crystal; space group; theory; result
ZnTi3N2; P63/mmc; r²SCAN; "V_zz(Zn) -9.10 ×10²¹ V/m²; EFG asymmetry parameter η at the Zn site 0.00; Zn quadrupolar coupling constant C_Q (absolute value) 26.8 MHz; highest ν_NQR(Zn) 8.05 MHz; V_zz(N) 0.34 ×10²¹ V/m²; EFG asymmetry parameter η at the N site 0.00"
Ca1 F6 Hg1 Mg1; No. 102; r2SCAN shifted to the HSE06 gap; "refractive index in the long-wavelength limit 1.50; electronic part of the relative permittivity (ε_el) 2.26; index of refraction n for 589 nm light 1.51; long-wavelength Δn 0.028; Δn at 589 nm 0.029; constringence 59"
Au1 Hf2 N1 Sc1; No. 123; r²SCAN; bulk elastic modulus 170 GPa
Pd5 Pt3; No. 119; r²SCAN; "4d orbital population per Pd atom (occupied states) 9.2; mean energy of the filled palladium 4d states measured from the Fermi level -2.75 eV; 5d orbital population per Pt atom (occupied states) 8.9; mean energy of the filled platinum 5d states measured from the Fermi level -3.10 eV"
Mg1 Ni2 Zn3; No. 191; r²SCAN; "width of the photon-energy range with hyperbolic dispersion 0.00 eV; mean imaginary part of the interband dielectric function from 800 to 2500 nm 30"
EuCu2Si2; I4/mmm; r²SCAN; maximum spin moment within an atomic sphere 6.66 μ_B
Pt1 Rb2 Te2; No. 71; r2SCAN+rVV10; "single-crystal elastic constant C11 86.8 GPa; single-crystal elastic constant C12 19.0 GPa; single-crystal elastic constant C13 11.6 GPa; single-crystal elastic constant C22 37.1 GPa; single-crystal elastic constant C23 15.7 GPa; single-crystal elastic constant C33 42.4 GPa"
Ca3Mg2Sb4; C2/m; r2SCAN+rVV10; electronic density of states at the Fermi level N(E_F) 0.12 per eV per atom